Calculated properties

1. triclinic F₅MnNa₂ (space group P1̄): r2SCAN+U+rVV10 ΔEf -2.91 eV per atom
2. trigonal AgIn₂Pd₂Tb (space group P3̄m1): PBE ΔEf -0.54 eV per atom
3. monoclinic K₂MnO₄Ru (space group P2/m): r2SCAN+U ΔEf -1.63 eV per atom
4. orthorhombic FeO₅Sr₄ (space group Cmcm): r2SCAN+U ΔEf -2.72 eV per atom